{"compound": "Cd3GeBr8", "space_group": "R-3m", "method": "r2SCAN+rVV10", "mean Bader basin volume (Cd) [Å³]": 16.9, "mean Bader basin volume (Ge) [Å³]": 17.5, "mean Bader basin volume (Br) [Å³]": 34.7}
{"compound": "Cr2SrO4", "space_group": "Pmmn", "method": "DFT-HSE06", "calculated band gap [eV]": 4.56}